Relaxed structures from a DFT study of Fe on In's site near the interface of amorphous HfO2 on amorphous In3GaZn2O8

They can include metastable forms and reference structures, such as a clean host or a free molecule. Learned potentials proposed many of the starting structures, and made any amorphous part.

A periodic cell (FeGa10Hf40In29O160Zn20, net moment 5 μB), relaxed in HSE06:
260
Lattice="11 0 0 0 11 0 0 0 26.6804" pbc="T T T"
O 4.311 5.778 0.323
In 1.73 9.212 0.257
O 4.994 0.058 0.553
O 3.496 8.285 0.723
Fe 9.736 1.577 0.753
Ga 0.732 4 0.775
O 10.439 5.338 0.887
Zn 4.989 1.903 1.142
O 0.449 7.708 1.081
O 7.022 5.314 1.414
Zn 6.898 7.376 1.412
O 7.447 9.731 1.438
O 8.854 7.367 1.56
O 0.483 2.473 1.828
In 9.603 9.402 1.776
O 0.705 10.141 1.894
In 1.846 0.916 1.986
O 1.875 4.995 1.978
In 4.863 9.533 1.965
In 3.657 6.523 2.105
Zn 7.261 0.501 2.217
O 9.313 0.487 2.343
Zn 5.913 4.148 2.422
In 8.877 5.26 2.369
Ga 0.732 6.428 2.404
O 3.501 2.146 2.46
O 6.424 2.307 2.498
O 5.383 7.628 2.75
O 9.174 3.272 2.913
O 3.1 10.392 2.941
Zn 2.995 3.821 3.291
O 2.118 7.323 3.268
O 4.582 5.04 3.436
O 5.781 10.741 3.515
O 10.471 6.017 3.652
In 1.524 9.215 3.699
Zn 4.198 0.835 3.85
O 10.22 9.134 3.87
Zn 7.742 2.478 3.966
In 10.967 3.373 4.029
O 0.679 1.301 4.278
O 7.877 5.662 4.262
In 9.944 0.166 4.459
In 5.755 6.593 4.669
In 9.201 7.42 4.663
O 1.82 3.99 4.781
O 8.014 0.696 4.894
O 7.246 8.125 4.863
In 6.613 9.971 5.294
O 3.456 1.329 5.506
O 7.064 3.11 5.694
O 9.811 3.721 5.702
O 3.813 6.91 5.672
O 1.818 9.272 5.74
Ga 8.091 4.672 5.869
In 1.514 1.139 6.249
In 2.587 5.268 6.23
O 4.717 9.721 6.299
O 6.297 5.52 6.358
O 10.634 0.049 6.495
O 9.874 7.922 6.546
Ga 3.337 8.473 6.516
Ga 4.242 0.411 6.912
In 7.625 1.435 6.929
Zn 5.499 3.601 6.88
Zn 0.279 9.183 6.957
O 7.422 10.379 7.18
O 5.56 1.574 7.392
O 3.818 4.255 7.496
O 8.774 5.317 7.49
O 1.014 5.52 7.499
In 10.568 3.983 7.69
O 2.716 0.284 7.903
O 0.837 2.248 7.923
Ga 9.134 7.052 7.944
O 9.062 2.301 8.078
Zn 6.375 6.049 8.177
O 2.825 8.11 8.251
In 10.297 0.579 8.557
O 7.522 7.572 8.738
O 6.322 4.075 8.815
O 0.464 9.763 8.847
Zn 1.47 6.731 8.984
In 7.022 9.679 9.075
O 10.396 7.019 9.29
Zn 5.415 1.329 9.406
Zn 2.124 1.927 9.357
In 4.296 4.467 9.541
In 2.607 9.784 9.519
O 5.002 10.395 9.564
O 7.278 1.237 9.732
In 8.01 3.348 9.747
O 9.03 10.038 9.724
O 10.026 4.229 9.797
O 5.266 6.415 9.83
O 3.977 2.456 9.887
O 2.655 5.655 10.252
Ga 10.491 8.8 10.251
O 10.418 1.191 10.515
O 2.309 0.441 10.736
O 1.317 8.04 10.701
Ga 9.788 5.9 10.778
In 6.999 7.059 10.978
In 3.776 7.178 11.13
O 6.635 9.076 11.15
In 8.519 0.572 11.247
O 1.641 2.957 11.186
O 7.998 5.266 11.162
O 9.151 7.659 11.326
O 3.566 9.142 11.538
Ga 5.154 10.13 11.527
In 10.602 3.02 11.58
Zn 0.75 0.377 11.84
O 8.507 2.699 11.763
In 3.555 1.915 11.921
O 4.036 4.061 12.113
In 2.026 4.777 12.104
O 10.793 9.681 12.079
O 5.413 0.877 12.224
O 10.867 5.228 12.164
O 5.403 6.746 12.545
In 1.315 8.317 12.777
Zn 8.036 4.207 12.897
O 8.06 10.697 13.026
In 9.116 8.792 13.082
O 10.824 1.507 13.155
O 2.591 6.59 13.164
Ga 4.97 5.093 13.27
O 2.615 1.004 13.562
O 5.202 9.855 13.678
O 6.386 4.09 13.802
O 1.227 3.928 13.949
O 10.695 7.487 13.855
Zn 5.868 8.047 13.979
O 7.728 7.748 14.108
Hf 6.359 0.412 14.209
Zn 3.371 10.367 14.331
O 9.189 4.594 14.411
Hf 10.966 5.576 14.365
O 2.231 8.768 14.645
Zn 9.788 0.727 14.697
Hf 1.189 2.029 14.68
O 4.315 5.301 15.007
O 5.209 1.922 15.099
Hf 3.128 6.998 15.339
O 8.075 0.45 15.39
O 0.493 10.95 15.396
Zn 8.286 6.717 15.574
O 10.44 2.439 15.657
O 4.89 7.975 15.675
Hf 5.817 3.896 15.773
O 1.482 5.91 15.811
O 2.462 2.369 16.23
O 10.006 5.949 16.247
O 5.869 10.768 16.193
O 3.124 10.712 16.294
O 7.48 2.807 16.389
Hf 9.253 3.862 16.427
O 6.949 5.448 16.387
Hf 1.374 9.738 16.679
Hf 4.343 1.21 16.849
O 7.639 7.935 17.071
Hf 5.81 8.932 17.202
Hf 7.781 0.916 17.316
O 4.659 3.389 17.344
O 2.476 7.825 17.254
O 10.794 8.289 17.386
O 0.141 4.112 17.59
Hf 0.647 6.415 17.633
O 9.466 10.687 17.673
Hf 2.019 3.313 17.907
O 9.247 2.081 18.24
O 8.64 4.659 18.209
O 5.941 1.271 18.332
Hf 9.04 8.81 18.346
Hf 7.085 6.019 18.351
O 5.312 7.392 18.438
O 4.499 9.893 18.534
O 7.219 10.024 18.528
O 1.286 10.674 18.481
O 3.361 1.888 18.685
O 2.184 5.18 18.707
O 0.897 2.14 19.127
Hf 10.484 0.57 19.23
O 5.978 4.809 19.328
Hf 10.055 3.678 19.424
Hf 3.636 8.149 19.41
Hf 5.238 2.998 19.453
O 10.697 5.88 19.501
O 8.355 7.187 19.5
O 1.523 7.727 19.759
O 10.018 9.49 20.002
Hf 5.89 10.702 20.031
Hf 2.491 0.689 20.101
O 6.823 2.444 20.516
Hf 1.54 5.779 20.63
O 4.508 1.035 20.737
O 9.829 1.948 20.698
O 8.709 4.498 20.713
O 3.635 6.551 20.658
O 2.718 9.728 20.753
O 5.064 9.031 20.918
O 0.63 0.192 21.011
O 0.479 3.996 21.039
Hf 9.315 6.33 21.131
O 4.295 3.685 21.16
Hf 0.715 9.076 21.182
O 7.314 10.628 21.389
O 2.292 1.925 21.738
O 0.118 6.977 21.878
Hf 7.501 3.484 21.998
Hf 0.303 2.156 22.088
O 8.054 7.584 22.1
Hf 4.392 5.491 22.24
O 6.411 5.194 22.4
O 2.261 5.623 22.532
Hf 3.899 9.152 22.612
Hf 4.15 2.152 22.666
Hf 8.206 9.499 22.651
O 1.962 8.566 22.826
O 10.225 9.377 22.791
O 4.217 0.048 23.147
O 8.869 5.326 23.06
O 6.202 2.337 23.246
O 8.925 2.582 23.258
O 4.77 7.375 23.27
O 0.581 0.665 23.744
O 4.045 4.048 23.654
O 0.427 3.24 23.831
Hf 7.282 6.555 23.802
Hf 1.348 6.856 23.812
O 8.62 10.869 24.246
O 7.271 8.625 24.252
Hf 7.562 1.694 24.644
O 3.197 1.84 24.587
Hf 9.711 4.203 24.563
Hf 10.524 10.198 24.662
O 10.947 5.887 24.902
O 3.758 9.214 24.86
O 6.155 0.212 24.996
O 5.766 5.829 25.011
O 2.813 6.31 25.038
O 0.605 8.486 25.228
Hf 4.124 0.132 25.291
Hf 1.155 1.881 25.28
O 7.956 3.537 25.381
O 8.439 6.231 25.46
Hf 3.778 4.342 25.613
Hf 4.498 7.396 25.589
Hf 7.327 9.869 26.043
O 10.83 0.503 26.228
O 10.491 3.007 26.197
O 9.317 9.121 26.194
O 2.076 3.531 26.267
Zn 6.711 4.657 26.309
Hf 10.039 7.081 26.364
O 2.346 0.28 26.492
O 5.197 3.22 26.452
O 8.093 1 26.602
O 6.06 8.317 26.558

A periodic cell (FeGa10Hf40In29O160Zn20, net moment 5 μB), relaxed in HSE06:
260
Lattice="11 0 0 0 11 0 0 0 26.6804" pbc="T T T"
O 5.113 3.376 0.078
In 1.718 9.148 0.223
O 4.13 5.786 0.352
O 4.853 0.057 0.544
Fe 9.691 1.47 0.652
Ga 0.56 3.842 0.796
O 3.524 8.311 0.754
O 10.395 5.304 0.923
O 0.568 7.526 0.973
O 0.628 2.005 1.146
Zn 4.897 1.832 1.195
O 6.998 5.363 1.4
Zn 6.938 7.418 1.401
O 7.405 9.718 1.413
O 8.899 7.371 1.593
In 9.576 9.403 1.778
O 0.71 10.001 1.904
In 4.886 9.541 1.958
Zn 5.713 4.104 2.082
Zn 7.262 0.526 2.154
In 3.737 6.584 2.155
O 9.312 0.474 2.311
In 1.767 0.834 2.306
Ga 0.657 6.271 2.33
O 1.378 4.485 2.412
In 8.807 5.255 2.399
O 6.458 2.315 2.46
O 3.467 2.075 2.568
O 5.434 7.642 2.784
O 9.31 3.301 2.94
O 3.087 10.288 3.044
O 2.073 7.1 3.227
O 4.544 4.992 3.365
Zn 3.028 3.727 3.499
O 5.815 10.728 3.5
O 10.449 6.043 3.703
In 1.504 9.018 3.69
Zn 4.243 0.761 3.89
Zn 7.757 2.529 3.918
O 10.218 9.177 3.893
O 0.686 1.496 4.123
In 0.026 3.757 4.112
O 7.88 5.689 4.296
In 10 0.265 4.418
In 5.808 6.565 4.673
In 9.205 7.473 4.704
O 8.057 0.729 4.877
O 7.248 8.137 4.909
O 1.915 3.815 5.11
In 6.648 10.001 5.302
O 3.508 1.382 5.494
O 7.115 3.133 5.688
O 3.87 6.911 5.667
O 1.825 9.092 5.706
O 9.851 3.84 5.772
Ga 8.099 4.709 5.914
In 1.562 1.534 6.161
O 4.722 9.774 6.285
O 10.799 0.212 6.413
In 2.67 5.317 6.365
O 6.296 5.512 6.39
Ga 3.387 8.481 6.517
O 9.881 8.031 6.569
Ga 4.235 0.453 6.926
In 7.667 1.464 6.912
Zn 5.539 3.607 6.932
Zn 0.328 9.295 6.916
O 7.464 10.412 7.176
O 5.592 1.591 7.388
O 8.768 5.412 7.523
O 1.041 5.632 7.532
O 3.867 4.258 7.597
In 10.589 4.104 7.749
O 2.704 0.398 7.892
O 0.872 2.388 7.95
Ga 9.146 7.153 7.964
O 9.095 2.337 8.076
Zn 6.432 6.068 8.207
O 2.904 8.158 8.269
In 10.401 0.665 8.52
O 6.369 4.09 8.845
O 7.527 7.639 8.752
O 0.499 9.823 8.817
Zn 1.5 6.82 9.025
In 7.054 9.749 9.087
O 10.403 7.073 9.309
Zn 5.452 1.363 9.407
Zn 2.184 1.98 9.351
In 2.653 9.86 9.489
In 4.358 4.497 9.633
O 5.004 10.434 9.559
O 7.311 1.225 9.735
O 9.078 10.075 9.718
In 8.048 3.355 9.76
O 10.044 4.279 9.819
O 4.027 2.482 9.918
O 5.312 6.44 9.853
Ga 10.518 8.858 10.245
O 2.688 5.713 10.273
O 10.466 1.24 10.496
O 2.337 0.487 10.733
O 1.326 8.099 10.693
Ga 9.8 5.952 10.8
In 7.034 7.113 10.998
In 3.819 7.233 11.129
O 6.648 9.13 11.149
In 8.584 0.589 11.244
O 1.678 3.006 11.195
O 8.018 5.307 11.18
O 9.164 7.706 11.345
O 3.576 9.186 11.545
Ga 5.165 10.172 11.531
In 10.639 3.059 11.59
Zn 0.786 0.41 11.84
O 8.54 2.723 11.76
In 3.575 1.947 11.938
O 4.072 4.109 12.098
In 2.051 4.825 12.117
O 10.817 9.722 12.087
O 5.432 0.911 12.234
O 10.89 5.268 12.173
O 5.427 6.787 12.555
In 1.335 8.348 12.778
Zn 8.051 4.231 12.895
O 8.094 10.732 13.026
O 10.835 1.532 13.144
In 9.145 8.828 13.105
O 2.609 6.628 13.178
Ga 5.001 5.131 13.274
O 2.618 1.02 13.559
O 5.214 9.881 13.677
O 6.4 4.102 13.798
O 10.717 7.516 13.864
O 1.236 3.954 13.952
Zn 5.889 8.083 13.991
O 7.747 7.775 14.111
Hf 6.373 0.432 14.211
Zn 3.382 10.386 14.335
O 9.198 4.622 14.41
Hf 10.977 5.602 14.377
Zn 9.79 0.743 14.687
Hf 1.19 2.048 14.679
O 2.239 8.786 14.659
O 4.324 5.314 15.003
O 5.208 1.929 15.091
Hf 3.14 7.012 15.344
O 8.084 0.446 15.394
O 0.497 10.968 15.388
O 10.437 2.451 15.645
Zn 8.287 6.718 15.569
O 4.897 7.99 15.671
Hf 5.82 3.894 15.769
O 1.488 5.932 15.826
O 2.465 2.377 16.225
O 5.873 10.776 16.192
O 10.009 5.958 16.258
O 3.125 10.723 16.295
O 7.482 2.803 16.377
Hf 9.251 3.873 16.426
O 6.957 5.444 16.381
Hf 1.372 9.748 16.669
Hf 4.346 1.216 16.849
O 7.632 7.931 17.064
Hf 5.811 8.939 17.208
Hf 7.779 0.912 17.317
O 4.667 3.387 17.342
O 2.505 7.837 17.274
O 10.804 8.292 17.371
O 0.133 4.101 17.587
Hf 0.65 6.421 17.651
O 9.467 10.68 17.661
Hf 2.005 3.3 17.908
O 9.241 2.067 18.242
O 8.629 4.644 18.208
O 5.931 1.267 18.328
Hf 7.078 6.01 18.349
Hf 9.039 8.804 18.324
O 5.308 7.385 18.43
O 4.498 9.886 18.535
O 7.219 10.023 18.526
O 1.287 10.667 18.477
O 3.355 1.882 18.685
O 2.184 5.162 18.709
O 0.89 2.126 19.124
Hf 10.481 0.553 19.233
O 5.969 4.805 19.338
Hf 10.049 3.651 19.429
Hf 3.611 8.132 19.375
Hf 5.225 2.992 19.451
O 10.682 5.844 19.497
O 8.361 7.175 19.483
O 1.487 7.687 19.716
O 10.014 9.479 19.977
Hf 5.881 10.704 20.034
Hf 2.486 0.676 20.107
O 6.811 2.419 20.496
Hf 1.518 5.743 20.625
O 4.491 1.021 20.745
O 9.832 1.917 20.698
O 8.685 4.466 20.704
O 3.608 6.561 20.66
O 2.707 9.692 20.721
O 5.069 9.038 20.925
O 0.632 0.162 21.013
O 0.454 3.972 21.054
Hf 9.296 6.296 21.122
Hf 0.709 9.043 21.146
O 4.276 3.664 21.162
O 7.312 10.628 21.386
O 2.272 1.916 21.748
O 0.104 6.937 21.864
Hf 7.477 3.452 21.987
Hf 0.286 2.117 22.13
O 8.004 7.535 22.071
Hf 4.365 5.476 22.233
O 6.376 5.143 22.412
O 2.244 5.567 22.517
Hf 3.885 9.11 22.598
Hf 8.186 9.45 22.61
Hf 4.111 2.154 22.687
O 10.202 9.334 22.714
O 1.95 8.514 22.794
O 8.827 5.304 23.039
O 4.092 0.04 23.144
O 6.17 2.261 23.207
O 8.914 2.528 23.212
O 4.802 7.329 23.241
O 4.049 4.037 23.668
O 0.605 0.643 23.768
Hf 7.232 6.516 23.783
Hf 1.317 6.805 23.79
O 0.393 3.178 23.878
O 7.268 8.574 24.227
O 8.61 10.795 24.208
Hf 9.672 4.146 24.52
Hf 7.537 1.611 24.583
Hf 10.551 10.135 24.58
O 3.239 1.909 24.72
O 3.775 9.138 24.81
O 10.903 5.838 24.869
O 6.12 0.14 24.972
O 2.808 6.272 24.989
O 5.725 5.809 25.054
O 0.574 8.406 25.181
Hf 4.061 0.083 25.258
O 7.835 3.485 25.262
Hf 1.116 1.812 25.436
O 8.402 6.166 25.467
Hf 3.702 4.31 25.627
Hf 4.47 7.363 25.601
Hf 7.337 9.815 25.987
O 10.672 0.393 26.127
O 2.229 0.087 26.249
O 10.284 3.006 26.174
O 1.94 3.656 26.246
O 9.308 9.044 26.184
Zn 6.794 4.701 26.274
Hf 10.034 7.043 26.328
O 6.056 8.284 26.541
O 8.008 0.93 26.558

A periodic cell (FeGa10Hf40In29O160Zn20, charge -1, net moment 4 μB), relaxed in HSE06:
260
Lattice="11 0 0 0 11 0 0 0 26.6804" pbc="T T T"
O 4.327 5.79 0.325
In 1.722 9.251 0.261
O 5.02 0.064 0.527
O 3.494 8.312 0.722
Ga 0.788 4.052 0.763
Fe 9.766 1.738 0.939
O 10.468 5.371 0.907
Zn 4.965 1.916 1.122
O 0.453 7.745 1.083
O 7.03 5.341 1.424
Zn 6.915 7.42 1.428
O 7.402 9.678 1.454
O 8.873 7.378 1.581
In 9.583 9.443 1.777
O 1.933 5.088 1.941
O 0.688 10.186 1.892
Zn 7.274 0.57 1.987
In 1.831 0.955 1.98
O 0.599 2.633 1.968
In 4.878 9.563 1.974
In 3.656 6.56 2.102
O 9.255 0.463 2.423
Zn 5.914 4.167 2.415
In 8.889 5.25 2.365
Ga 0.735 6.465 2.406
O 3.509 2.167 2.453
O 6.401 2.324 2.48
O 5.379 7.651 2.761
O 9.153 3.25 2.905
O 3.093 10.423 2.929
Zn 2.982 3.853 3.248
O 2.114 7.366 3.284
O 4.587 5.062 3.436
O 5.776 10.775 3.51
O 10.485 6.008 3.653
In 1.515 9.257 3.695
Zn 4.2 0.864 3.84
Zn 7.714 2.415 3.943
O 10.235 9.127 3.879
In 10.977 3.361 4.014
O 0.664 1.272 4.299
O 7.889 5.666 4.261
In 9.913 0.154 4.468
In 9.205 7.42 4.645
In 5.757 6.599 4.662
O 1.831 4.01 4.76
O 7.251 8.129 4.878
O 7.999 0.698 4.953
In 6.609 9.985 5.265
O 3.445 1.328 5.505
O 7.063 3.107 5.685
O 9.825 3.717 5.695
O 3.812 6.915 5.68
O 1.818 9.305 5.749
Ga 8.102 4.658 5.849
In 1.504 1.101 6.247
In 2.587 5.268 6.212
O 6.298 5.52 6.349
O 4.715 9.721 6.3
O 10.612 0.032 6.513
O 9.879 7.902 6.543
Ga 3.331 8.48 6.51
Ga 4.241 0.412 6.899
In 7.612 1.432 6.943
Zn 5.5 3.608 6.856
Zn 0.27 9.173 6.955
O 7.39 10.37 7.189
O 5.548 1.582 7.397
O 3.821 4.256 7.485
O 8.771 5.299 7.486
O 1.022 5.505 7.503
In 10.57 3.971 7.681
O 2.724 0.283 7.911
O 0.832 2.231 7.923
Ga 9.134 7.033 7.936
O 9.058 2.3 8.084
Zn 6.375 6.044 8.165
O 2.822 8.107 8.25
In 10.291 0.573 8.558
O 7.527 7.556 8.743
O 6.321 4.077 8.815
O 0.462 9.754 8.853
Zn 1.471 6.724 8.978
In 7.014 9.662 9.071
Zn 2.126 1.915 9.349
O 10.394 7.011 9.287
Zn 5.406 1.322 9.4
In 4.294 4.463 9.523
In 2.608 9.78 9.515
O 4.995 10.389 9.576
O 7.269 1.243 9.737
In 8.009 3.348 9.744
O 9.022 10.031 9.727
O 10.029 4.223 9.797
O 5.262 6.412 9.824
O 3.973 2.455 9.89
Ga 10.489 8.791 10.248
O 2.657 5.644 10.251
O 10.412 1.182 10.518
O 2.308 0.434 10.739
O 1.313 8.022 10.702
Ga 9.791 5.894 10.776
In 6.998 7.048 10.972
In 3.774 7.17 11.126
O 6.629 9.064 11.148
In 8.51 0.567 11.244
O 1.637 2.949 11.186
O 8 5.26 11.164
O 9.152 7.652 11.325
O 3.56 9.132 11.543
Ga 5.149 10.121 11.532
In 10.599 3.013 11.579
Zn 0.747 0.371 11.841
O 8.505 2.695 11.765
In 3.551 1.909 11.921
O 4.029 4.049 12.126
In 2.023 4.769 12.104
O 10.793 9.673 12.079
O 5.41 0.87 12.227
O 10.867 5.223 12.166
O 5.401 6.735 12.543
In 1.316 8.309 12.775
Zn 8.037 4.202 12.901
O 8.055 10.688 13.023
In 9.115 8.786 13.08
O 10.823 1.502 13.155
O 2.588 6.58 13.166
Ga 4.966 5.085 13.275
O 2.613 0.999 13.562
O 5.202 9.846 13.674
O 6.386 4.086 13.803
O 10.694 7.481 13.855
O 1.224 3.921 13.951
Zn 5.867 8.038 13.976
O 7.728 7.739 14.104
Hf 6.356 0.406 14.211
Zn 3.371 10.362 14.33
O 9.192 4.586 14.413
Hf 10.967 5.57 14.369
O 2.233 8.761 14.639
Zn 9.788 0.723 14.699
Hf 1.189 2.021 14.684
O 4.315 5.296 15.011
O 5.21 1.917 15.099
Hf 3.126 6.993 15.34
O 8.074 0.446 15.387
O 0.493 10.943 15.39
Zn 8.287 6.711 15.574
O 10.44 2.431 15.661
O 4.889 7.969 15.67
Hf 5.82 3.889 15.778
O 1.48 5.906 15.814
O 2.461 2.369 16.23
O 10.005 5.943 16.249
O 5.866 10.761 16.188
O 3.121 10.712 16.287
O 7.484 2.801 16.386
Hf 9.256 3.858 16.436
O 6.952 5.442 16.386
Hf 1.373 9.732 16.68
Hf 4.345 1.205 16.855
O 7.639 7.928 17.066
O 2.477 7.825 17.247
Hf 5.809 8.925 17.201
Hf 7.784 0.911 17.318
O 4.663 3.379 17.343
O 10.794 8.284 17.38
O 0.141 4.107 17.592
Hf 0.649 6.411 17.646
O 9.467 10.683 17.666
Hf 2.02 3.31 17.912
O 9.244 2.076 18.242
O 8.638 4.653 18.212
O 5.949 1.266 18.332
Hf 9.04 8.805 18.344
Hf 7.088 6.016 18.353
O 5.312 7.388 18.434
O 4.497 9.889 18.524
O 7.218 10.016 18.517
O 1.287 10.672 18.469
O 3.364 1.88 18.681
O 2.185 5.18 18.703
O 0.898 2.132 19.119
Hf 10.487 0.565 19.23
O 5.974 4.807 19.316
Hf 10.055 3.673 19.436
Hf 3.631 8.143 19.414
Hf 5.248 2.993 19.467
O 10.692 5.873 19.5
O 8.358 7.183 19.499
O 1.517 7.717 19.747
O 10.02 9.492 19.987
Hf 5.889 10.688 20.031
Hf 2.498 0.681 20.101
O 6.826 2.453 20.535
Hf 1.536 5.776 20.639
O 4.518 1.03 20.728
O 9.837 1.94 20.702
O 8.708 4.486 20.724
O 3.634 6.548 20.657
O 2.716 9.716 20.741
O 5.06 9.021 20.908
O 0.638 0.183 20.996
O 0.488 3.994 21.027
Hf 9.309 6.318 21.145
O 4.293 3.686 21.157
Hf 0.706 9.072 21.188
O 7.324 10.613 21.367
O 2.299 1.926 21.72
O 0.114 6.969 21.874
Hf 7.506 3.478 22.039
Hf 0.314 2.141 22.097
O 8.056 7.577 22.099
Hf 4.393 5.49 22.249
O 6.411 5.193 22.402
O 2.258 5.633 22.536
Hf 3.889 9.142 22.61
Hf 4.157 2.147 22.672
Hf 8.215 9.499 22.651
O 1.956 8.557 22.814
O 10.228 9.383 22.768
O 4.185 0.038 23.118
O 8.864 5.315 23.076
O 6.196 2.342 23.269
O 8.915 2.579 23.296
O 4.77 7.372 23.268
O 4.035 4.047 23.649
O 0.595 0.674 23.704
O 0.428 3.245 23.819
Hf 7.287 6.556 23.814
Hf 1.344 6.861 23.831
O 7.287 8.616 24.243
O 8.614 10.876 24.23
O 3.209 1.828 24.569
Hf 9.723 4.184 24.593
Hf 7.544 1.667 24.705
Hf 10.519 10.231 24.677
O 3.736 9.206 24.847
O 6.124 0.16 24.915
O 10.938 5.898 24.91
O 5.761 5.816 25.001
O 2.808 6.305 25.043
O 0.603 8.498 25.226
Hf 4.12 0.123 25.277
Hf 1.146 1.879 25.28
O 7.99 3.51 25.444
O 8.433 6.229 25.481
Hf 3.81 4.347 25.616
Hf 4.496 7.399 25.595
Hf 7.313 9.874 26.043
O 10.849 0.519 26.157
O 10.58 3.064 26.217
O 9.305 9.126 26.201
O 2.137 3.506 26.289
Zn 6.745 4.679 26.315
O 5.232 3.218 26.428
Hf 10.038 7.102 26.378
O 2.369 0.309 26.518
O 6.054 8.296 26.539
O 7.941 0.892 26.612
